Calculated properties

formula & space group & case & functional & distance between the Ti-B neighbours that the load stretches most (at 17.5% shear strain) [Å] & distance between the Ti-B neighbours that the load stretches most (at 21% shear strain) [Å] & distance between the Ti-B neighbours that the load stretches most (at 24.5% shear strain) [Å] & distance between the Ti-B neighbours that the load stretches most (at 28% shear strain) [Å] & distance between the Ti-B neighbours that the load stretches most (at 31.5% shear strain) [Å] & distance between the Ti-B neighbours that the load stretches most (at 35% shear strain) [Å] \\
\hline
titanium diboride (TiB$_2$) & P6/mmm & AlB$_2$-type crystal, [2-1-10] shear loading on (0001), cell otherwise free to relax & r2SCAN & 2.606 & 2.662 & 2.719 & 2.777 & 2.838 & 2.898 \\